Compound  Space group  Theory  Formation energy [eV per atom]
Sr2Ru7O18  P-1  r2SCAN meta-GGA  -1.49